First-principles data

Mg2Cu3O5 (space group Imm2) by PBE => largest spin moment on one atom 0.660 μB
Sc2Ge2Te5 (space group P-3m1) by rev-vdW-DF2 => theoretical smallest direct gap 0.764 eV
Li2BiSbO6 (space group R3), +1.6% biaxial strain in the (0001) plane, other dimensions held by PBEsol => mean distance to the nearest neighbour 2.048 Å, shortest distance from O to its first shell of neighbours 2.002 Å, longest distance from O to its first shell of neighbours 2.406 Å
Cd3CS (space group Pmmm) by MACE-MPA-0 (machine-learned potential) (remark: doubtful: it relaxed to a cell whose proportions differ from the given one's by over 8%) => bulk modulus 56 GPa
BaSrCd4As4 (space group P-3m1) by PBE0@PBE => theoretical band gap 1.4 eV
nickel (Ni) by LDA => net magnetic moment 0.6 μB/atom; vs expt.: saturation moment per atom 0.606 μB (extrapolated to 0 K)
Cu2NBr (space group P-4m2) by SevenNet-l3i5 (machine-learned potential) => shear modulus (Hill average) 7.75 GPa, Young's modulus (Hill average) 22.59 GPa, elastic constant C11 102.6 GPa, elastic constant C12 70.52 GPa, elastic constant C13 76.00 GPa, elastic constant C33 144.7 GPa
α-quartz SiO2 (space group P3221), +2.4% biaxial strain in the (0001) plane by r2SCAN+D4 => mean electron effective mass 0.50 m_e; vs expt.: SiO2 (amorphous): electron mass 0.5 m_e (film, tunnelling effective mass, thermally grown thin oxide, Fowler-Nordheim tunnelling)
WMo3 (space group P4/mmm), +0.75% biaxial strain in the (001) plane by MACE-MPA-0 (machine-learned potential) => energy relative to the unstrained cell 3.193 meV/atom, mean in-plane stress, positive in tension 4.275 GPa
FeB-type hafnium monosilicide (space group Pnma) by SCAN (remark: doubtful: it includes the strain energy of another functional's geometry) => formation energy -0.8 eV/atom; vs expt.: formation enthalpy -142 kJ/mol (298 K)
ScInN2 (space group C2/m), (001) in-plane biaxial strain of +1% by PET-MAD-S 1.6 (machine-learned potential) => energy relative to the unstrained cell 2.644 meV/atom, mean in-plane stress, positive in tension 3.497 GPa
FeCoPt2B4 (space group Pm), (100) in-plane biaxial strain of -0.8% by LDA => lattice constant a 3.844 Å, lattice constant b 2.996 Å, lattice constant c 6.246 Å, density 12.66 g/cm³, mean distance to the nearest neighbour 1.946 Å, shortest distance from B to its first shell of neighbours 1.800 Å
L11 NiCu by PBEsol => formation energy 0.0 eV/atom
Mn2ZnAl (space group P4/mmm), +0.8% uniaxial strain along [001] by PBEsol => volume 13 Å³/atom
half-Heusler TiPtGe by GW (G₀W₀@PBE) => theoretical smallest direct gap 2.246 eV
Sm2Co15Ga2 (space group R-3m) by PBE => formation energy -0.1 eV/atom